DFT-LDA gives the (001) surface of Ag (Fm-3m) (10.1 Å film) a density of states within about 0.2 eV of the Fermi energy of 0.260 states/eV per atom.
DFT-LDA gives the (110) BaSrCa8 surface (P4/m) (18.6 Å thick film) a density of states within about 0.2 eV of the Fermi energy of 1.168 states/eV per atom.
DFT-LDA predicts that Mn2SbPSe6 (R3) has a density of states within about 0.2 eV of the Fermi energy of 0.513 states/eV per atom, a spin polarization ratio near the Fermi energy of 36.30 % and a maximum local spin moment of 3.740 Bohr magnetons.
optB88-vdW predicts that the (110) Nb2Cr2CN surface (P4mm) (6.4 Å thick film) has a density of states within about 0.2 eV of the Fermi energy of 0.608 states/eV per atom.